F_O in amorphous In-Ga-Zn-O (In:Ga:Zn = 3:1:2), averaged across sites
functional: HISS
remark: a learned potential made the glass; not checked against measurements; a lower hop is often missed; one hop doesn't show how mobile it is; the sites that gave a value needn't be typical
lowest single-hop migration barrier of F, charge +1: 1.15 eV

an O vacancy holding one H in amorphous In-Si oxide (In:Si = 5:1), mean over 4 sites with 4 In around the site
functional: DFT-HSE06
remark: a learned potential made the glass; not checked against measurements; in r2SCAN it would probably ionise first at some sites
min. single-hop energy barrier for hydroxyl formation from H bound to metal, charge state +1: 0.75 eV